Simulation summary

Q: What does DFT-PBEsol give for the (11-20) facet of 211 MAX phase AlCHf2 (d_slab = 4.9 Å)?
A: The work function is 3.71 eV.

Task: estimate the WC result for the (1 1 0) facet of AgHf3Mn2 [#123] (d_slab = 8.8 Å).
Answer: work function 3.78 eV

Q: What does DFT-r2SCAN give for the (1 0 1) facet of B2Fe2Gd [#139] (d_slab = 6.7 Å)?
A: The work function is 4.61 eV.

Task: estimate the DFT-HSE06 result for the (1 0 0) facet of Ag3Cu4 [#139] (d_slab = 4.2 Å) (remark: doubtful).
Answer: work function 4.10 eV

Q: What does MS0 give for the (1 0 0) facet of Au2Si2Th [#139] (d_slab = 6.5 Å)?
A: The work function is 4.41 eV.

Q: What does DFT-PBEsol give for a (100)-oriented film of Ga2HfMo2 (approximately 10 Å thick, indexed in the ordered unit cell, with Sn on the outermost Ga sites)?
A: The work function is 4.48 eV.

Q: What does DFT-r2SCAN give for the (1 1 0) facet of AuNiTi2 [#99] (d_slab = 11.1 Å)?
A: The work function is 4.44 eV.

Task: estimate the DFT (LDA) result for a 2D slab of NbSe8Zr3 [#166] (2 ML).
Answer: work function 5.43 eV